Computed values

[DFT-LDA] delta′-Ti2N, -2.4% (001) biaxial strain, out-of-plane dimension fixed: near-Fermi-level density of states (DOS, window half-width ≈ 0.2 eV) = 0.389 states/eV per atom